Calculated properties

Si–Si bond breaking by F⁻ attack on SiH2(SiH3)-SiH3 in water (cluster model for Si), no further explicit waters, etchant at 1 mol/L, associative path by PBE0-D3(BJ)/SMD//B3LYP-D4 (remark: this method missed its lab check; the change with temperature is unreliable; rough, as its top isn't a saddle; with so few waters the barrier may be far off) -> log₁₀(k_TST/s⁻¹) per bond (80 °C, [etchant] = 1 M) 3.7
oxidation of the Ge–Si bond in SiGe (modeled by the cluster GeH(OH)2-SiH3) by H2O2 combined with HF in aqueous solution, 3 extra waters included explicitly, relative to the preassociated etchant at 1 M, multistep oxidation path by LC-ωPBE-D3(BJ)/SMD//B3LYP-D4 (remark: this method missed its lab check; the change with temperature is unreliable; B3LYP-D4 and ωB97M-V disagree, so the saddle may be misplaced; ωB97M-V's barriers for Ge and SiGe are far above those from measured etch rates) -> lg(k/s⁻¹) per bond from Eyring theory at 80 °C and c(preassociated etchant) = 1 mol/L -5.5
aqueous Ge–O bond hydrolysis in the SiGe oxide cluster model Ge(OH)3-OSiH3, associative pathway in pure water, 2 extra explicit H2O by LC-ωPBE-D3(BJ)/SMD//B3LYP-D4 (remark: this method missed its lab check; the change with temperature is unreliable) -> log10 of the per-bond transition state theory rate in s⁻¹ at 80 °C in pure H2O 1.6, log10 of the per-bond transition state theory rate in s⁻¹ at 160 °C in pure H2O 1.7
oxidation by aqueous H2O2 of the Ge–H bond in SiGe modeled as a Ge(SiH3)2(OH)–H cluster, 3 more waters included explicitly, 1 mol dm⁻³ etchant, oxidation proceeds stepwise by PBE0-D3(BJ)/SMD//B3LYP-D4 (remark: this method missed its lab check; the change with temperature is unreliable; ωB97M-V's barriers for Ge and SiGe are far above those from measured etch rates) -> log₁₀(k_TST/s⁻¹) per bond (80 °C, [etchant] = 1 M) -9.6
cleavage of the Mo–O bond by aqueous F⁻ in the MoO2(OH)-OMoO2OH cluster model of MoO3, 3 additional explicit water molecules, 1 M etchant, pathway in which the metal first binds the incoming group by LC-ωPBE-D3(BJ)/SMD//B3LYP-D4 (remark: this method missed its lab check; the change with temperature is unreliable; the metal has fewer neighbors than in many solids, so may react far more easily than its film; the metal may hold too few waters; ωB97M-V's barriers on metals are below measured ones; forms with a further bridge, which can be much lower, were left out) -> log₁₀(k_TST/s⁻¹) per bond (80 °C, [etchant] = 1 M) 8.1
SiF3-NHSiH3 + HF reaction in water (Si–N bond breaking, silicon nitride cluster model), 1 further explicit water, etchant at 1 mol/L, associative path by r2SCAN-D4/SMD//B3LYP-D4 (remark: this method missed its lab check; the change with temperature is unreliable; rough, as its top isn't a saddle; ωB97M-V's Si-N barriers are far below those from measured etch rates) -> log₁₀(k_TST/s⁻¹) per bond (80 °C, [etchant] = 1 M) 5.3
the aqueous cleavage of the Si-O bond of Si(CH3)2(OH)-OSi(OH)3 (a cluster model of a low-k organosilicate) by H3PO4 with H3O⁺, 3 further explicit waters, etchant at 1 mol/L, its parts already together, associative path by r2SCAN-D4/SMD//B3LYP-D4 (remark: this method missed its lab check; the change with temperature is unreliable) -> lg(k/s⁻¹) per bond from Eyring theory at 80 °C and c(preassociated etchant) = 1 mol/L -2.9, lg(k/s⁻¹) per bond from Eyring theory at 160 °C and c(preassociated etchant) = 1 mol/L -1.9
aqueous oxidation of the Si-Si bond of SiH2-SiH2 in the ring SiH2(SiH2)5 (a cluster model of amorphous silicon) by H2O2, 3 more waters included explicitly, 1 mol dm⁻³ etchant, oxidation proceeds stepwise by PBE0-D3(BJ)/SMD//B3LYP-D4 (remark: this method missed its lab check; the change with temperature is unreliable) -> log₁₀(k_TST/s⁻¹) per bond (80 °C, [etchant] = 1 M) -5.6
OH⁻-induced splitting of the Si–N bond of the water-solvated silicon nitride cluster SiF3-NHSiH3, 1 further explicit water, etchant at 1 mol/L, associative path by ωB97M-V/C-PCM//B3LYP-D4 (remark: this method missed its lab check; the change with temperature is unreliable; with so few waters the barrier may be far off; ωB97M-V's Si-N barriers are far below those from measured etch rates) -> log₁₀(k_TST/s⁻¹) per bond (80 °C, [etchant] = 1 M) 0.9
oxidation of the Ge–Si bond in SiGe (modeled by the cluster Ge(OH)3-SiH3) by H2O2 combined with HCl in aqueous solution, 3 extra waters included explicitly, relative to the preassociated etchant at 1 M, multistep oxidation path by PBE0-D3(BJ)/SMD//B3LYP-D4 (remark: this method missed its lab check; the change with temperature is unreliable; ωB97M-V's barriers for Ge and SiGe are far above those from measured etch rates) -> lg(k/s⁻¹) per bond from Eyring theory at 80 °C and c(preassociated etchant) = 1 mol/L 1.8
the aqueous cleavage of the Si-Si bond of SiF3-SiH2PH2 (a cluster model of phosphorus-doped silicon) by HF2⁻, 3 further explicit waters, etchant at 1 mol/L, associative path by PBE0-D3(BJ)/SMD//B3LYP-D4 (remark: this method missed its lab check; the change with temperature is unreliable) -> log₁₀(k_TST/s⁻¹) per bond (80 °C, [etchant] = 1 M) 4.0
Ge–Si bond cleavage in GeH(SiH3)2-SiH3 (SiGe cluster model) by HF2⁻ and NH4⁺ in aqueous solution, microsolvated by 3 additional H2O, c(preassociated etchant) = 1 mol/L, direct path without an adduct by ωB97M-V/C-PCM//B3LYP-D4 (remark: this method missed its lab check; the change with temperature is unreliable; ωB97M-V's barriers for Ge and SiGe are far above those from measured etch rates) -> lg(k/s⁻¹) per bond from Eyring theory at 80 °C and c(preassociated etchant) = 1 mol/L -15.4
HCl-assisted H2O2 oxidation of the Si-Si bond of the Si model cluster SiH(SiH3)F-SiH3 in aqueous solution, 3 extra waters included explicitly, relative to the preassociated etchant at 1 M, multistep oxidation path by DLPNO-CCSD(T)/CBS//B3LYP-D4 plus ωB97M-V/SMD solvation (remark: this method missed its lab check; the change with temperature is unreliable) -> lg(k/s⁻¹) per bond from Eyring theory at 80 °C and c(preassociated etchant) = 1 mol/L -3.4
aqueous cleavage of the Si-O bond of SiF-O at a corner of the cube Si8O12, whose other corners bear H (a cluster model of SiO2) by water, associative pathway in pure water, 3 extra explicit H2O by LC-ωPBE-D3(BJ)/SMD//B3LYP-D4 (remark: this method missed its lab check; the change with temperature is unreliable) -> log10 of the per-bond transition state theory rate in s⁻¹ at 80 °C in pure H2O 2.3, log10 of the per-bond transition state theory rate in s⁻¹ at 160 °C in pure H2O 2.9
F⁻ attack with NH4⁺ on the Ge-Ge bond of GeH2(OH)-GeH3 in aqueous solution (germanium cluster model), reactants plus 3 explicit H2O, preformed etchant complex conc. 1 M, associative mechanism by r2SCAN-D4/SMD//B3LYP-D4 (remark: this method missed its lab check; the change with temperature is unreliable; ωB97M-V's barriers for Ge and SiGe are far above those from measured etch rates) -> lg(k/s⁻¹) per bond from Eyring theory at 80 °C and c(preassociated etchant) = 1 mol/L -5.9
Si–O bond cleavage in SiF3-OSiF3 (a cluster model of SiO2) by H3PO4 in aqueous solution, 3 additional explicit water molecules, 1 M etchant, associative mechanism by LC-ωPBE-D3(BJ)/SMD//B3LYP-D4 (remark: this method missed its lab check; the change with temperature is unreliable) -> log₁₀(k_TST/s⁻¹) per bond (80 °C, [etchant] = 1 M) 6.4, log₁₀(k_TST/s⁻¹) per bond (160 °C, [etchant] = 1 M) 5.5
the aqueous cleavage of the Si-Si bond of SiF3-SiH2CH3 (a cluster model of carbon-doped silicon) by HF, 3 further explicit waters, etchant at 1 mol/L, associative path by LC-ωPBE-D3(BJ)/SMD//B3LYP-D4 (remark: this method missed its lab check; the change with temperature is unreliable) -> log₁₀(k_TST/s⁻¹) per bond (80 °C, [etchant] = 1 M) -7.7
aqueous-phase hydrolysis of the Zr-O linkage by H3O⁺ in the Zr(OH)3-OZr(OH)3 cluster representing ZrO2, 6 extra explicit H2O, [etchant] = 1 M, hydrolysis pathway by LC-ωPBE-D3(BJ)/SMD//B3LYP-D4 (remark: this method missed its lab check; the change with temperature is unreliable; the metal has fewer neighbors than in many solids, so may react far more easily than its film; the metal may hold too few waters; ωB97M-V's barriers on metals are below measured ones; forms with a further bridge, which can be much lower, were left out) -> log₁₀(k_TST/s⁻¹) per bond (80 °C, [etchant] = 1 M) 3.1, log₁₀(k_TST/s⁻¹) per bond (160 °C, [etchant] = 1 M) 4.9
aqueous cleavage of the Sn-O bond of Sn(OH)3-OIn(OH)2(H2O) (a cluster model of an oxide of In, Ga, Zn or Sn, such as IGZO or ITO) by HF with H3O⁺, pathway with the new ligand coordinating to the metal first, 3 additional explicit waters, preformed etchant complex at 1 mol/L by ωB97M-V/SMD//B3LYP-D4 (remark: this method missed its lab check; the change with temperature is unreliable; the metal has fewer neighbors than in many solids, so may react far more easily than its film; the metal may hold too few waters; ωB97M-V's barriers on metals are below measured ones; forms with a further bridge, which can be much lower, were left out) -> lg(k/s⁻¹) per bond from Eyring theory at 80 °C and c(preassociated etchant) = 1 mol/L 5.4
cleavage of the B–O bond in the borosilicate glass model cluster B(OH)2–OSi(OH)3 by aqueous H3PO4 in the presence of H3O⁺, reactants plus 3 explicit H2O, preformed etchant complex conc. 1 M, associative mechanism by LC-ωPBE-D3(BJ)/SMD//B3LYP-D4 (remark: this method missed its lab check; the change with temperature is unreliable) -> lg(k/s⁻¹) per bond from Eyring theory at 80 °C and c(preassociated etchant) = 1 mol/L 2.0, lg(k/s⁻¹) per bond from Eyring theory at 160 °C and c(preassociated etchant) = 1 mol/L 1.9
aqueous-phase scission of the tantalum–oxygen bond in TaO(OH)2-OTaO(OH)2 (a molecular model for Ta2O5) by the HF2⁻ ion, microsolvated with 1 extra explicit H₂O, c(etchant) = 1 mol L⁻¹, new group adds to the metal first by LC-ωPBE-D3(BJ)/SMD//B3LYP-D4 (remark: this method missed its lab check; the change with temperature is unreliable; the metal has fewer neighbors than in many solids, so may react far more easily than its film; the metal may hold too few waters; with so few waters the barrier may be far off; ωB97M-V's barriers on metals are below measured ones; forms with a further bridge, which can be much lower, were left out) -> log₁₀(k_TST/s⁻¹) per bond (80 °C, [etchant] = 1 M) 3.5
hydrolysis of the Si–N bond in the silicon nitride cluster model Si(OH)3-NHSiH3 by water in aqueous solution, no further explicit waters, etchant at 1 mol/L, direct path with no adduct by DLPNO-CCSD(T)/CBS//B3LYP-D4 plus ωB97M-V/SMD solvation (remark: this method missed its lab check; the change with temperature is unreliable; ωB97M-V's Si-N barriers are far below those from measured etch rates) -> log10 of the per-bond transition state theory rate in s⁻¹ at 80 °C in pure H2O -7.3, log10 of the per-bond transition state theory rate in s⁻¹ at 160 °C in pure H2O -4.3
HF attack on Si(OH)3-CH2SiH3 (a cluster representing SiC or SiCO) in water leading to Si–C cleavage, dissociative route in 1 M etchant with 6 extra explicit solvent waters by ωB97M-V/C-PCM//B3LYP-D4 (remark: this method missed its lab check; the change with temperature is unreliable) -> log₁₀(k_TST/s⁻¹) per bond (80 °C, [etchant] = 1 M) -13.4
aqueous cleavage of the Ge-O bond in Ge(GeH3)(OH)2-OGeH3 (cluster model of germanium's native oxide) by HF, 3 additional explicit water molecules, 1 M etchant, associative mechanism by PBE0-D3(BJ)/SMD//B3LYP-D4 (remark: this method missed its lab check; the change with temperature is unreliable) -> log₁₀(k_TST/s⁻¹) per bond (80 °C, [etchant] = 1 M) 2.5